Ge•(Si₂Ge) dangling bond near the relaxed Si0.5Ge0.5(001)/SiO2 boundary, 0.9 Å into the Si0.5Ge0.5 from interface 1, total charge 0, reaction: Ge-H → bare Ge + H in a nearby bond
functional: HISS
remark: one path at one site in one model; the same calculation in HSE06 missed its lab check
Ea,fwd: 2.47 eV